r2SCAN meta-GGA predicts that TiAuAl (P6₃/mmc, hexagonal) has a density of 9.15 g/cm³, an energy above competing phases of -34 meV/atom and a states at Fermi level of 0.58 per eV per atom.

the study of a defect (r2SCAN, against HSE06's band edges, with one trapped carrier's self-interaction removed) predicts that interstitial Na in Lu3AlO6 (R-3) has a defect's formation energy in mid-gap, under the growth that favours it of 1.13 eV and a mid-gap cost of interstitial Na from its element of 1.07 eV.

r2SCAN meta-GGA predicts that the (11̄1) facet of Ga₃₁SbO₄₈ (P1, triclinic) has a surface energy of 1.20 J/m².

r2SCAN+rVV10 gives BiScO4 (Cmmm) a formation energy of -2.20 eV per atom.

r2SCAN meta-GGA predicts that Ir₂BeAl (Fm3̄m, cubic) has a shear modulus of 137 GPa and a Young's modulus of 349 GPa.

r2SCAN meta-GGA gives La₂Ni₄GaSi₃ (P4mm, tetragonal) (spin-restricted) a computed band gap of 0.00 eV.

the study of adsorption in HSE06+D4 (starting from r2SCAN's structures) predicts that the (0001) surface of Na6In5SnSb6 (P31m) (remark: on one of two sides that nearly tie) has an adsorption energy of CO by HSE06+D4 of -0.22 eV and an adsorption energy of H less that of CO by HSE06+D4 of 0.37 eV.

r2SCAN meta-GGA gives Ti₃Cu₄Al₂ (P6₃/mcm, hexagonal) a shear modulus of 73 GPa and a Young's modulus of 185 GPa.

r2SCAN meta-GGA gives NiIrSi (Pnma, orthorhombic) a shear modulus of 79 GPa and a Young's modulus of 217 GPa.

r2SCAN+rVV10 predicts that In3AlN4 (Cm) has a shear modulus of 67 GPa and a Young's modulus of 176 GPa.

r2SCAN meta-GGA gives GdFeNi₄ (P6̄m2, hexagonal) a bulk modulus of 152 GPa.

HSE06 hybrid DFT gives K₃In₂Te₄ (Pnnm, orthorhombic) a computed band gap of 0.00 eV.

r2SCAN meta-GGA predicts that the (331) facet of MgPd₆Sb (Fm3̄m, cubic) has a surface energy of 1.46 J/m².

r2SCAN+rVV10 predicts that In2Te2Se (Cc) has a formation energy of -0.49 eV per atom.

r2SCAN+rVV10 predicts that the (111) surface of VZn2Ga (P4/mmm) has a surface energy of 1.85 J/m².

GGA-PBEsol predicts that TiIrGe (Ima2, orthorhombic) has a formation energy of -0.75 eV per atom.

r2SCAN meta-GGA gives Sc₆As₂S (P6̄2m, hexagonal) (remark: the magnetic order is undecided) a largest atomic moment of 0.21 μB, a magnetisation of 0.00 T, a size of the spin polarisation at Fermi level of 0.00 % and a lead of parallel spins over the best other order of -1 meV per magnetic atom.

HSE06, as a correction to r2SCAN predicts that the (101) facet of potassium trichlorocadmate (Pnma, orthorhombic) has an electron affinity by HSE06 of 3.10 eV and an ionisation energy by HSE06 at the most stable face of 8.15 eV.

the study of a defect (r2SCAN, against HSE06's band edges) predicts that the Al interstitial (Alᵢ) in Sr₄Sn₄O₁₁ (P1, triclinic) has a defect's formation energy in mid-gap, under the growth that favours it of 4.35 eV and an interstitial's formation energy in mid-gap, from its element of 0.47 eV.

r2SCAN+rVV10 predicts that Ba₂MnSe₃ (Pnma, orthorhombic) has a bulk modulus of 42 GPa.

r2SCAN meta-GGA predicts that Li₄ZnSi (P3̄m1, trigonal) has a formation energy of -0.25 eV per atom.

the study of a defect (r2SCAN+rVV10, along one configuration coordinate) gives a substitutional Na impurity at the Cd site (NaCd) in Cd₄TeSe₃ (Pmm2, orthorhombic) a defect's Huang-Rhys factor of 24.8 and a room-temperature width of the acceptor's emission band of 0.31 eV.

HSE06 hybrid DFT predicts that rubidium trifluoromethanolate (P2₁/c, monoclinic) has a computed least direct gap of 8.53 eV.

r2SCAN meta-GGA predicts that the (201) surface of La2Cu2Ag (P4/mbm) has a work function of 3.00 eV.